With r²SCAN+rVV10, we obtain for the reaction WF6 → WF5* + F* (dissociative adsorption) on bare m-WO$_3$(001) (slab model with a 1.08 nm² lateral cell) a zero-point vibrational energy (ZPVE) correction to the barrier height, measured from the adsorbed state of 0.02 eV, a zero-point vibrational energy (ZPVE) correction to the TS energy, relative to the separated reactants of 0.04 eV, a ZPE(adsorbed state before reaction) − ZPE(separated reactants) of 0.02 eV and a zero-point correction to ΔE$_{rxn}$, from the separated reactants to the product of 0.03 eV.

Calculations on NbAl$_3$ (#139) (D022 structure, uniaxial tension along [001] at a constant hydrostatic pressure of 4 GPa, all other stress components relaxed, stress and strain measured from the hydrostatic state) with DFT-r2SCAN (remark: past the first instability in r2SCAN) yield an ε$_{trans}$ along [100] at ε$_{axial}$ = +17.5% of -1.5 %, an ε$_{trans}$ along [100] at ε$_{axial}$ = +20% of -1.6 %, an ε$_{trans}$ along [100] at ε$_{axial}$ = +22.5% of -1.7 %, an ε$_{trans}$ along [100] at ε$_{axial}$ = +25% of -1.9 %, an ε$_{trans}$ along [100] at ε$_{axial}$ = +27.5% of -2.0 % and an ε$_{trans}$ along [100] at ε$_{axial}$ = +30% of -2.1 %.

With r²SCAN+rVV10//rev-vdW-DF2, we obtain for cyclo[C(CH$_2$O)CHCHCHCH]* + O* → cyclo[C(CHO)CHCHCHCH]* + OH* on Pt(111) (remark: the same calculation in rev-vdW-DF2 missed its lab check) an activation barrier with respect to the separately adsorbed reactants of 1.38 eV.

Calculations on (100) cleavage of HfO$_2$ (#29) (polar orthorhombic structure, axes b < c < a, cut between atomic planes 0.17 Å apart, with O outermost on both sides) with PBEsol on rescaled r²SCAN geometries (remark: not checked against measurements) yield an unrelaxed work of separation (both surfaces combined) of 4.65 J/m2 and a maximum traction under rigid separation (estimated at the r2SCAN peak-traction opening) of 37.9 GPa.

Calculations on a C atom (bonded to H and 2 C, and to Ru of the surface; one of 2 alike) of intact adsorbed Pt(MeCp)Me3 on (2×2)-O/Ru(0001) (0.25 ML, hcp hollow) (coverage = 0.99/nm2) with r²SCAN+rVV10 (remark: partly dissociated, with a bond stretched by over 18%) yield a C-H bond distance of 1.08 Å, a minimum C–C bond length of 1.42 Å, a longest C–C bond length of 1.49 Å, a distance from adsorbate C to the bonded surface Ru atom of 2.32 Å and a z − z(top heavy atom of the adsorbate-free surface) of 1.2 Å.

Calculations on the 11 O atoms (those within 4 Å of the defect) at an O vacancy (charge +2; the missing O was bonded to 2 In and 2 Zn; nearest metals Zn at 2.1 Å, In at 2.2 Å, In at 2.3 Å, Zn at 2.5 Å and Ga at 2.7 Å) in amorphous InGaZnO$_4$ generated with a cooling rate of 3 K/ps with DFT-r2SCAN (remark: not checked against measurements; a learned potential made the glass; includes a lasting rearrangement of the glass; without the cell's charged background, about 0.2 eV higher per unit of positive charge) yield a mean O 1s ΔBE (initial state, same atoms, defective minus defect-free) of 0.18 eV.

With HSE06 on r²SCAN+rVV10 geometries, we obtain for Al,Nb-codoped polar orthorhombic HfO$_2$ (Pca2₁) with 6.25% Al and 6.25% Nb on the cation sites (lattice-matched to the polar phase's (001) plane under 0% biaxial strain, own minimum-energy orientation, cation disorder from a single Hf$_{28}$Al$_2$Nb$_2$O$_{64}$ SQS) (remark: not checked against measurements) a HOMO energy relative to the polar Pca2_1 film, anion-aligned of 0.00 eV and a conduction-band-minimum shift from the polar Pca21 film's value, anion-aligned of 0.00 eV.

Calculations on an ordered monolayer of the thiol C6H6S (R-SH → RS* + ½ H2, R = phenyl) on bare Ir(111) (5.24 molecules per nm², 2 per cell) with r²SCAN+rVV10 on rev-vdW-DF2 geometries (remark: not checked against measurements; a thicker slab probably binds a little more strongly) yield an energy of reaction per attached molecule starting from the unfunctionalised substrate and the gas (negative if downhill) of -1.80 eV.

With r²SCAN on HSE06 geometries, we obtain for Sc on Zr's site next to Ta on Zr's site in monoclinic ZrO2 (P21/c) (charge -1, spin 1/2, about C1 symmetry, nucleus: Zr with 7 O at 2.06 to 2.26 Å, 3.47 Å from the atom with the most spin) a net unpaired spin inside the atomic Voronoi polyhedron of 0.021 electrons.

Calculations on an As dangling bond (backed by three Ga) near the interface of HfO2 on GaAs(110) (1.2 Å into the GaAs from interface 2, the lower (110) face of GaAs against HfO2, total charge 0, reaction: As• + H2O → As-OH + H) with r²SCAN+rVV10 (remark: one path at one site in one model; the released atom ends up bonded, not free; an end point may not be fully relaxed; the end is hardly a minimum; the path dips below its start; not checked against measurements) yield an energy of the final state relative to the initial state of 2.02 eV.

With LAK on r²SCAN geometries, we obtain for an O atom (bonded to 2 In and 2 Zn; to 2 In and 1 Zn without the defect; 2.63 Å from the defect) at an O vacancy holding one H (charge -1; as H on metal; the missing O was bonded to 2 In and 2 Zn; nearest metals Zn at 1.7 Å, In at 2.2 Å, Zn at 2.3 Å, In at 2.6 Å and Zn at 3.7 Å) in amorphous indium gallium zinc oxide with an atomic ratio of In:Ga:Zn = 3:1:1 (remark: such values missed their lab check; a learned potential made the glass; it may ionize in a larger cell; metals trap two of the electrons, and in HSE06 such forms are almost never as stable as charge +1) an electric quadrupole coupling constant C_Q of the O-17 nucleus of 2.54 MHz.

Calculations on NH$_3$-promoted Si–N hydrolysis of the silicon nitride model cluster Si(NH$_2$)$_2$(OH)-N(SiH$_3$)$_2$ in water (3 extra explicit H2O, [etchant] = 1 M, associative pathway) with PBE0-D3(BJ)/SMD//B3LYP-D4 (remark: this method missed its lab check; the change with temperature is unreliable; probably overstates the barrier, as another protonated group would leave first; ωB97M-V's Si-N barriers are far below those from measured etch rates) yield a log10 k (Eyring, per bond, k in s⁻¹, 80 °C, 1 M etchant) of 0.4.

Calculations on an O atom (neighbours Zn at 1.96 Å (which has 4 O), Zn at 2.00 Å (5 O), In at 2.14 Å (4 O), In at 2.42 Å (6 O)) in indium zinc oxide (amorphous, 2 In per 1 Zn) (melt-quench model no. 7, without defects, 1 eV smearing, energy calibration from the experimental ZnO peak position) with r²SCAN with a full core hole (remark: such values missed their lab check; a learned potential made the glass) yield an O K-edge onset energy (σ = 0.25 Mb) of 531.49 eV, an intensity-weighted mean energy of the O K-edge absorption (528–548 eV) of 538.22 eV, a 1st peak energy in O K-XANES (of 2 peaks) of 534.0 eV and a photon energy of O K-edge absorption peak 2 of 2 of 540.3 eV.

Calculations on the protonolysis reaction RhH$_2$Cl(g) + H$_2$(g) → RhH$_3$(g) + HCl(g) with ωB97X-D3(BJ) yield an internuclear separation of the reacting Rh–Cl bond in the first reactant of 2.18 Å, a Rh–Cl Mayer bond order in the first reactant (reacting bond) of 1.04, a Hirshfeld partial charge on the Rh atom of the first reactant of 0.34 e, a H–H distance of the second reactant's reacting bond of 0.76 Å and a H-H Mayer bond order (reacting bond, second reactant) of 1.00.

Calculations on P-4m2 GaAlAs$_2$ with 6.8×10²⁰ C atoms/cm³ occupying 3.12% of the As positions (ordered alloy, periodic dopants in charge state q = 0, undoped lattice parameters from r2SCAN, w/o SOC) with LAK on r²SCAN geometries (remark: not checked against measurements) yield a hole Fermi energy (E$_v$ − E$_F$) with the acceptors replaced by host atoms and their holes compensated by jellium of 0.185 eV.

Calculations on the reaction MoO$_2$Br$_2$* + Si* → MoO$_2$Br* + SiBr* on Si-terminated Mo$_5$Si$_3$(110) with rev-vdW-DF2 (remark: this method missed its lab check) yield an activation barrier with respect to the separately adsorbed reactants of 0.97 eV.